{"formula": "MgO", "sg": "Fm-3m", "case": "Re on Mg's site, charge +2, 3 unpaired electrons", "xc": "PBEsol", "on-site force constant of Re (in any direction) [eV/Å²]": 35.3}